First-principles data

We ran DFT (LDA) on Zr2Nb4C3N3 (P3m1, no. 156) (at the lattice parameters of Ta2Nb4C3N3) and found that its mean density of states in a window of roughly ±0.4 eV centred on EF is 0.293 states/eV per atom.
When Ni8GeSi3 (Imm2, no. 44) (under 8 GPa) is calculated with r2SCAN+rVV10, the mean density of states in a window of roughly ±0.4 eV centred on EF is 0.469 states/eV per atom.
When Ta3WSi8 (Immm, no. 71) is calculated with DFT (r2SCAN), the mean density of states in a window of roughly ±0.4 eV centred on EF is 0.234 states/eV per atom.
We ran TPSS on Hf3Zr3CN5 (Cm, no. 8) (uniaxial strain ∥ [100]: +3%) and found that its mean density of states in a window of roughly ±0.4 eV centred on EF is 0.271 states/eV per atom, its ΔE vs. the undeformed cell is 12.62 meV atom⁻¹ and its applied uniaxial stress (σ > 0 for tension) is 10.77 GPa.
We ran WC on CrPt2B3 (Amm2, no. 38) (at the lattice parameters of CrNi2B3) and found that its mean density of states in a window of roughly ±0.4 eV centred on EF is 0.442 states/eV per atom.
When Mo3VS2Te6 (Pmm2, no. 25) (ε_biax = +1.5% in the (010) plane) is calculated with rev-vdW-DF2, the mean density of states in a window of roughly ±0.4 eV centred on EF is 0.361 states/eV per atom and the average in-plane stress (tensile positive) is 2.116 GPa.
When CuZnO2 (P3m1) is calculated with DFT (r2SCAN), the mean density of states in a window of roughly ±0.4 eV centred on EF is 0.421 states/eV per atom, the spin polarization near the Fermi level is -73.99 % and the max. atomic spin moment ms is 0.630 Bohr magnetons.
When Ta2S5 (Pmm2, no. 25) is calculated with DFT-PBE, the mean density of states in a window of roughly ±0.4 eV centred on EF is 0.324 states/eV per atom.
We ran TPSS on NbWMo2S8 (Pmm2) (remark: doubtful) and found that its mean density of states in a window of roughly ±0.4 eV centred on EF is 0.235 states/eV per atom.
When NbSSe (P-6m2, no. 187) (ordered, space group P-6m2, 5% unlike pairs) is calculated with GFN1-xTB (tight binding), the mean density of states in a window of roughly ±0.4 eV centred on EF is 1.035 states/eV per atom and the configurational energy (P3m1 ordering taken as zero) is 26.72 meV atom⁻¹.
When ZrNb5N6 (Cmmm, no. 65) is calculated with BLYP, the mean density of states in a window of roughly ±0.4 eV centred on EF is 0.473 states/eV per atom.
When ZrFe6Ge6 (P6/mmm, no. 191) (without spin polarization) is calculated with DFT (LDA) (remark: doubtful), the mean density of states in a window of roughly ±0.4 eV centred on EF is 1.436 states/eV per atom.
We ran DFT-PBEsol on Ti6CN5 (C2/m, no. 12) (ε_biax = +1.5% in the (100) plane) and found that its mean density of states in a window of roughly ±0.4 eV centred on EF is 0.372 states/eV per atom.
We ran DFT (r2SCAN) on HfTi3Nb2N6 (P3m1, no. 156) and found that its mean density of states in a window of roughly ±0.4 eV centred on EF is 0.414 states/eV per atom.
We ran DFT (LDA) on WMo2VS8 (Pmm2, no. 25) ((001)-plane biaxial strain: +4.5%, cell clamped out of plane) and found that its mean density of states in a window of roughly ±0.4 eV centred on EF is 0.247 states/eV per atom.
When Sb (R-3m, no. 166) is calculated with DFT (LDA) (remark: doubtful), the mean density of states in a window of roughly ±0.4 eV centred on EF is 0.425 states/eV per atom.